Simulation summary

Crystal	Space group	System	Functional	Remark	Result
VMoIrAu	Pmmm	on the lattice of VMoIrRh	r2SCAN	-	EPC constant λ 0.475; average distance an electron travels between collisions at room temperature 5.928 nm
CrGa2S4	P-3m1	-	PBEsol	-	mean density of states in a window of roughly ±0.2 eV centred on EF 0.539 states/eV per atom; spin polarisation of the electronic states near the Fermi level 67.66 %; largest atomic spin magnetic moment 3.784 μ_B
CrAs2	Pnnm	-	PBEsol	not the ground state; without LO-TO splitting	highest-frequency Γ mode without LO–TO splitting 325 1/cm
CdI2-type titanium ditelluride	-	-	LDA	-	mean density of states in a window of roughly ±0.2 eV centred on EF 0.513 states/eV per atom; average electron speed at the Fermi level 3.942 10⁵ m/s